First-principles data

1. CaLaMgAl2Si3O13H (P21/m): r2SCAN (remark: without LO-TO splitting) maximum zone-center phonon frequency (no LO-TO splitting) 3314 cm-1
2. SrIr2 (Fd-3m): r2SCAN vibrational Helmholtz energy A_vib at 50 K 20 meV/atom, vibrational Helmholtz energy A_vib at 100 K 13 meV/atom, vibrational Helmholtz energy A_vib at 200 K -14 meV/atom, vibrational Helmholtz energy A_vib at 298 K -53 meV/atom, vibrational Helmholtz energy A_vib at 600 K -216 meV/atom, vibrational Helmholtz energy A_vib at 1000 K -493 meV/atom
3. TaLa2KO6 (C2/m), at a temperature of 600 K: r2SCAN force from third-order IFCs as % of that from second-order IFCs at classical thermal displacements 21, percent 4-phonon contribution to τ⁻¹ of heat-carrying phonons 8, percentage contribution of tunneling to thermal conductivity 24
4. SnRb2Cl6 (Fm-3m): r2SCAN+rVV10 average on-site IFC (Rb) 20 N/m, average on-site IFC (Sn) 264 N/m, average on-site IFC (Cl) 74 N/m
5. Pb4IF7 (Cmcm): r2SCAN (remark: has imaginary modes; without LO-TO splitting) maximum zone-center phonon frequency (no LO-TO splitting) 368 cm-1
6. LaPd3S4 (Pm-3n): r2SCAN pressure dependence ∂νi/∂P of the highest-frequency vibration 5.2 cm-1/GPa, mode Grüneisen parameter of the highest-frequency phonon 1.64, γ_min for phonon modes with ω ≥ 50 cm-1 -0.8, bulk modulus of elasticity 108 GPa
7. TaAlO4 (P21/c), at a temperature of 300 K: r2SCAN κL ∥ a (within one 100 nm grain) 5.8 W/mK, grain-interior phonon thermal conductivity parallel to b at 100 nm grain size 6.2 W/mK, c-axis lattice thermal conductivity of a single 100 nm grain 8.8 W/mK
8. KH3FPO4 (P21/c), holes: HSE06 + SOC (remark: The holes are so heavy that they may hop rather than move in bands, which the calculation assumes) 600 K Seebeck coefficient when doped to 1e+18 carriers per cubic centimeter 861 μV/K, 600 K Seebeck coefficient when doped to 1e+19 carriers per cubic centimeter 663 μV/K, 600 K Seebeck coefficient when doped to 1e+20 carriers per cubic centimeter 464 μV/K, 600 K Seebeck coefficient when doped to 1e+21 carriers per cubic centimeter 263 μV/K
9. Ni2P2Se3S3 (P1): r2SCAN+rVV10 maximum phonon frequency 567 cm-1, highest zone-centre LO frequency 565 cm-1, DOS-weighted average phonon frequency ωav 231 cm-1, Debye temperature from the mean phonon frequency 442 K, widest gap in the phonon density of states 87 cm-1, zero-point energy correction 42.9 meV/atom
10. hexagonal BiRb3, holes: r2SCAN + SOC (remark: The undoped crystal's own electrons and holes change the coefficient by 10 μV/K or more up to 10²⁰ per cm³ at 300 K, up to 10²¹ at 600 K and up to 10²¹ at 900 K, and the second set's often at heavier doping and lower temperature too. Those values, of which some even have their sign reversed, hang on the overlap, and on giving electrons and holes the same relaxation time. r2SCAN can close a real gap. HSE06 gives these bands no gap) 600 K Seebeck coefficient when doped to 1e+18 carriers per cubic centimeter -69 μV/K, 600 K Seebeck coefficient when doped to 1e+19 carriers per cubic centimeter -67 μV/K, 600 K Seebeck coefficient when doped to 1e+20 carriers per cubic centimeter -17 μV/K, 600 K Seebeck coefficient when doped to 1e+21 carriers per cubic centimeter 140 μV/K
11. CrFeF6 (R-3): r2SCAN+U rms thermal displacement of Fe atoms parallel to c at 298 K 0.068 angstrom, rms vibrational amplitude of iron in a direction perpendicular to c at 298 K 0.072 angstrom, rms thermal displacement of Cr atoms parallel to c at 298 K 0.066 angstrom, rms vibrational amplitude of chromium in a direction perpendicular to c at 298 K 0.069 angstrom, rms thermal displacement of F atoms parallel to c at 298 K 0.103 angstrom, rms vibrational amplitude of fluorine in a direction perpendicular to c at 298 K 0.098 angstrom
12. Sc2CO (R-3m): r2SCAN average phonon frequency of the Sc atoms 269 cm-1, average phonon frequency of the C atoms 542 cm-1, average phonon frequency of the O atoms 344 cm-1